Within PBE+U, Cr9 Cu3 O16 (C2) is found to have a magnetization M of 0.89 μ_B/atom.